Simulation summary

Calculations on orthorhombic Hf3WN6 (I2_12_12_1, No. 24) with r2SCAN yield a theoretical direct gap Eg^dir of 1.37 eV. Calculations on orthorhombic La2WO6 (Pmn2_1, No. 31) with HSE06 yield a theoretical direct gap Eg^dir of 4.41 eV, a D_calc of 6.86 g cm⁻³ and a decomposition energy (negative if stable) of 7 meV atom⁻¹. Calculations on monoclinic CuVO4 (P2_1/m, No. 11) with r2SCAN+U yield a theoretical direct gap Eg^dir of 0.40 eV. Calculations on triclinic SrCaPd2O5 (P-1, No. 2) with r2SCAN yield a theoretical direct gap Eg^dir of 0.73 eV. Calculations on Si3As2Se3 (P-4) with r2SCAN+rVV10 yield a theoretical direct gap Eg^dir of 1.06 eV. Calculations on monoclinic Zn2TiMoN4 (Pc, No. 7) with r2SCAN yield a theoretical direct gap Eg^dir of 0.15 eV. Calculations on Al3Sn2F17 (Cm) with HSE06 yield a theoretical direct gap Eg^dir of 6.06 eV. Calculations on tetragonal KCu2As (I4_1/amd, No. 141) with HSE06 yield a theoretical direct gap Eg^dir of 1.42 eV.